Simulation summary

formula, space group, functional, volume [Å³ per atom]
ReMo₂TaS₄Te₄, #6, PBE+D3(BJ), 20.4